formula  symmetry  case  lab value  functional  remark  ionization potential (IP) [eV]
Sn4S2TeSe  -  freestanding sheet  -  LDA  doubtful  4.5
Al2SeS  P63mc  sheet, 2 layers  -  r²SCAN+rVV10  -  6.0
alpha-cristobalite SiO2  P4_12_12, #92  (001) facet, 8.9 Å slab  SiO2 (amorphous): ionisation energy = 9.4 eV  r²SCAN  -  8.4
ordered Zr0.5Ti0.5O2  C2/m, #12  (100) facet, 15.2 Å slab  -  PBE+U  -  5.6
Sb2TeSe2  -  freestanding sheet  -  PBEsol  -  5.0
ZnO  -  slab cut parallel to the (10-10) plane, t ≈ 11 Å, outermost Zn atoms replaced with Mg  -  PBEsol  -  5.1
SnPtS4  -  freestanding sheet  -  WC  -  6.0
ZnWO4  P2/c  (001) surface, 7.5 Å film  -  PBE  -  7.6
AlAs  -  (110) facet, 14.2 Å slab  AlAs (F-43m): ionisation energy = 6 eV  LDA  -  5.5
HfSSe  P2_1/m, #11  freestanding sheet, 3-layer  -  optB88-vdW  -  6.1
galena (PbS)  Fm-3m, #225  (001) facet, 11.8 Å slab  PbS (Fm-3m): ionisation energy = 5 eV (photoemission threshold)  HSE06  -  4.7
ordered ZnS0.8Te0.2  I-4m2, #119  (100) facet, 6.0 Å slab  -  PBE  -  5.1
Li3AgPCl  R3m, #160  (11-20) facet, 14.2 Å slab  -  PBEsol  -  4.4
AlS  -  Cd_Al in a sheet, 1-in-18 replacement  -  r²SCAN  doubtful  6.4
Li3GaAl2O6  C2/m, #12  (100) facet, 13.0 Å slab  -  PBE0@PBE  -  6.7
ZrO2  P4_2/nmc, #137  (100) facet, 9.1 Å slab  -  PBE  -  5.1